We ran r²SCAN on Zr5Co2Ir in I4/mcm and found that its real permittivity ε′ at 633 nm is -3.0 and its imaginary part of the dielectric constant at a wavelength of 633 nm is 26.
When Rh2Zn3Sn2 in P63/mmc is calculated with r²SCAN, the real permittivity ε′ at 633 nm is 0.28 and the imaginary part of the dielectric constant at a wavelength of 633 nm is 11.
When La3MgZn2 in P4/mmm is calculated with r²SCAN, the reflectivity for light of wavelength 450 nm is 62 %, the reflectivity for light of wavelength 550 nm is 60 %, the reflectivity for light of wavelength 633 nm is 60 % and the reflectivity for light of wavelength 650 nm is 60 %.
When tetragonal Ag$_2$Sn$_2$Bi in P4/mbm, #127 is calculated with r²SCAN, the density of states at the Fermi level is 0.47 per eV per atom.
When ramsdellite titanium dioxide is calculated with r²SCAN, the ⟨V$_{Bader}$⟩(Ti) is 6.9 Å³ and the ⟨V$_{Bader}$⟩(O) is 13.5 Å³.
When monoclinic Sr$_2$ScHfO$_6$ in C2/m, #12 is calculated with r²SCAN, the unscreened plasma frequency is 1.59 eV, the root mean square (RMS) electron velocity on the Fermi surface is 1.41 ×10⁵ m/s, the resistivity–mean free path product (ρλ) is 29.2 ×10⁻¹⁶ Ω m², the lowest plasma frequency ω$_p$ is 1.50 eV, the plasma frequency along the direction where it is highest is 1.69 eV and the ρλ product along the best axis is 26.7 ×10⁻¹⁶ Ω m².
We ran r²SCAN on hexagonal Y$_3$PtGa$_3$Ge$_2$ in P-62m, #189 and found that its unscreened plasma frequency is 3.36 eV, its root mean square (RMS) electron velocity on the Fermi surface is 4.82 ×10⁵ m/s, its resistivity–mean free path product (ρλ) is 22.5 ×10⁻¹⁶ Ω m², its lowest plasma frequency ω$_p$ is 3.30 eV, its plasma frequency along the direction where it is highest is 3.40 eV and its ρλ product along the best axis is 21.1 ×10⁻¹⁶ Ω m².
When double perovskite barium nickel tungstate is calculated with r2SCAN+U, the shortest W–O distance is 1.93 Å, the shortest Ni–O distance is 2.11 Å and the shortest Ba–O distance is 2.86 Å.
When triclinic TlBiMn$_2$Cl$_8$ in P-1, #2 is calculated with HSE, the largest unsigned sphere-projected magnetic moment among manganese sites is 4.42 Bohr magnetons.
We ran r2SCAN+rVV10 on triclinic BaAg$_2$SiTeSe$_3$ in P1, #1 and found that its EFG tensor eigenvalue V$_{zz}$ for Ba is -3.20 ×10²¹ V/m², its Ba-site field-gradient asymmetry parameter is 0.49, its abs(C$_Q$) for Ba is 18.3 MHz, its maximum barium nuclear quadrupole resonance (NQR) frequency is 9.49 MHz, its EFG tensor eigenvalue V$_{zz}$ for Si is 0.79 ×10²¹ V/m² and its Si-site field-gradient asymmetry parameter is 0.74.
We ran r2SCAN shifted to the HSE06 gap on tetragonal CsNa$_2$SbO$_4$ in I-42m, #121 and found that its absorption threshold for vertical transitions at α = 1 μm⁻¹ is 4.44 eV, its calculated optical absorption onset relative to E$_g$ is 0.18 eV, its absorption threshold for vertical transitions at α = 10 μm⁻¹ is 5.03 eV, its α$_{dir}$(589 nm) is 0.00 per μm and its maximum theoretical PV efficiency for a 0.5-micrometer-thick absorber (direct absorption only) is 0.0 %.
We ran r2SCAN+U on rhombohedral CoCmO$_3$ in R-3c, #167 and found that its local magnetic moment on Co is 0.09 Bohr magnetons and its local magnetic moment on O is -0.03 Bohr magnetons.
When orthorhombic VW$_2$Al in Ama2, #40 is calculated with r²SCAN, the EFG tensor eigenvalue V$_{zz}$ for V is -0.99 ×10²¹ V/m², the V-site field-gradient asymmetry parameter is 0.44, the abs(C$_Q$) for V is 1.25 MHz, the maximum vanadium nuclear quadrupole resonance (NQR) frequency is 0.263 MHz, the EFG tensor eigenvalue V$_{zz}$ for Al is -0.49 ×10²¹ V/m² and the Al-site field-gradient asymmetry parameter is 0.90.
When orthorhombic Sr$_2$Pt$_2$ZnAl in Ibam, #72 is calculated with r²SCAN, the average Bader charge of Sr is 1.33 e, the average Bader charge of Pt is -2.36 e, the average Bader charge of Zn is 0.26 e and the average Bader charge of Al is 1.80 e.
We ran r²SCAN on hexagonal PdPtSn in P6$_3$/mmc, #194 and found that its unscreened plasma frequency is 6.68 eV, its root mean square (RMS) electron velocity on the Fermi surface is 8.34 ×10⁵ m/s, its resistivity–mean free path product (ρλ) is 9.61 ×10⁻¹⁶ Ω m², its lowest plasma frequency ω$_p$ is 5.47 eV, its plasma frequency along the direction where it is highest is 7.21 eV and its ρλ product along the best axis is 8.66 ×10⁻¹⁶ Ω m².
We ran GW (G₀W₀@r2SCAN) on orthorhombic BaSr$_3$Ge$_2$ in Pmc2$_1$, #26 and found that its calculated band gap E$_g$ is 0.64 eV.
When orthorhombic KSrAsO$_4$ in P2$_1$2$_1$2$_1$, #19 is calculated with HSE, the calculated band gap E$_g$ is 6.00 eV.
We ran r2SCAN+rVV10 on monoclinic ZrSnF$_6$ in P2/c, #13 and found that its K/μ is 1.86, its longitudinal wave velocity is 4.15 km/s, its transverse speed of sound is 2.32 km/s, its Debye velocity is 2.58 km/s, its Debye temperature θ$_D$ is 323 K and its minimum phonon thermal conductivity is 0.87 W/m-K.
We ran HSE on F4 Ra1 Sn1 in P4/nmm, #129 and found that its calculated lowest direct bandgap is 4.51 eV, its calculated band gap including spin-orbit coupling is 4.44 eV and its calculated minimum direct band gap with spin-orbit coupling is 4.49 eV.
When rhombohedral LiSc(CO$_3$)$_2$ in R-3, #148 is calculated with r²SCAN, the formation energy per atom is -2.25 eV/atom.
When rhombohedral Nd$_2$(C$_3$H$_2$O$_6$)$_3$·6H$_2$O in R32, #155 is calculated with r2SCAN+rVV10 shifted to the HSE06 gap, the long-wavelength limit of the optical refractive index n$_∞$ is 1.54, the electronic part of the relative permittivity (ε$_{el}$) is 2.39, the refractive index at 589 nm is 1.56, the long-wavelength birefringence is 0.038, the optical anisotropy Δn (589 nm) is 0.039 and the Abbe number V$_d$ is 60.
When monoclinic Y$_6$BiSe$_3$S$_2$ in C2/m, #12 is calculated with r²SCAN, the L* is 62, the a* coordinate in CIELAB color space is 17, the CIELAB b* is 13 and the C* is 21.
We ran r²SCAN on hexagonal MgCuSn in P-62m, #189 and found that its imaginary part of the interband dielectric function at 0.5 eV is 70, its imaginary part of the interband dielectric function at 0.75 eV is 82, its imaginary part of the interband dielectric function at 1 eV is 38, its imaginary part of the interband dielectric function at 1.25 eV is 27, its imaginary part of the interband dielectric function at 1.5 eV is 25 and its imaginary part of the interband dielectric function at 2 eV is 21.
We ran HSE on CuC8H16S4Br in I4 and found that its calculated band gap E$_g$ is 3.89 eV.
When tetragonal Ca$_2$Bi$_4$Sb in I4/mmm, #139 is calculated with r2SCAN+rVV10, the real permittivity ε′ at 633 nm is -17 and the imaginary part of the dielectric constant at a wavelength of 633 nm is 8.7.
We ran r2SCAN+U on monoclinic CaNiTi$_2$O$_6$ in C2/c, #15 and found that its conduction-band density-of-states effective mass is 13 m_e, its 300 K effective density of conduction-band states N$_C$ is 1.2e+21 cm^-3, its ΔE to next CB (same spin) is 0.00 eV, its separation between E$_c$↑ and E$_c$↓ is 0.02 eV, its hole effective mass m$_p$* is 3.7 m_e and its density-of-states mass m$_d$* for holes is 4.2 m_e.
When orthorhombic LaWB$_4$ in Pbam, #55 is calculated with r²SCAN, the cohesive energy including spin-orbit coupling is 6.52 eV/atom.
We ran r2SCAN shifted to the HSE06 gap on monoclinic Cs$_2$Na$_3$TlO$_4$ in P2$_1$/c, #14 and found that its absorption threshold for vertical transitions at α = 1 μm⁻¹ is 2.97 eV, its calculated optical absorption onset relative to E$_g$ is 0.04 eV, its absorption threshold for vertical transitions at α = 10 μm⁻¹ is 3.46 eV, its α$_{dir}$(589 nm) is 0.00 per μm and its maximum theoretical PV efficiency for a 0.5-micrometer-thick absorber (direct absorption only) is 4.9 %.
We ran r²SCAN on tetragonal MgPdIn$_5$ in P4/mmm, #123 and found that its shortest Pd–In distance is 2.80 Å, its first-neighbor distance r(In–In) is 3.13 Å and its shortest Mg–In distance is 3.19 Å.
When triclinic bismuth magnesium titanate in P1, #1 is calculated with r2SCAN+SOC, the spin-splitting energy ΔE (VB) is 20 meV, the valence-band spin-splitting coefficient α is 0.23 eV Å, the conduction band spin-splitting energy is 36 meV and the CB spin-splitting coefficient α is 0.56 eV Å.
We ran r²SCAN on orthorhombic La$_2$ZnO$_4$ in Pnma, #62 and found that its elastic stiffness constant C$_{44}$ is 25.2 GPa, its elastic stiffness constant C$_{55}$ is 50.7 GPa and its elastic stiffness constant C$_{66}$ is 38.5 GPa.
We ran r²SCAN on tetragonal CaAu$_2$Ga$_6$ in P4/mmm, #123 and found that its 5d orbital population per Au atom (occupied states) is 9.7, its occupied Au 5d band center relative to the Fermi level is -5.13 eV, its 4s orbital population per Ga atom (occupied states) is 1.2, its occupied Ga 4s band center relative to the Fermi level is -5.61 eV, its 4p orbital population per Ga atom (occupied states) is 2.0 and its occupied Ga 4p band center relative to the Fermi level is -4.31 eV.